Computed values

Calculations on the (201) W₃B₂ surface (space group P4/mbm, no. 127) with DFT-r2SCAN yield an adsorption energy of whole H2O in r2SCAN of -0.84 eV.
With DFT-r2SCAN, we obtain for the (112) RuBe₃ surface (space group I4/mmm, no. 139) an adsorption energy of whole H2O in r2SCAN of -0.54 eV.
Calculations on the (001) Ti₂TaMo₂ surface (space group I4/mmm, no. 139) with DFT-r2SCAN yield an adsorption energy of whole H2O in r2SCAN of -0.79 eV.
Calculations on the (001) surface of HfPd5Si (space group P4/mmm) with DFT-r2SCAN yield an adsorption energy of whole H2O in r2SCAN of -0.28 eV.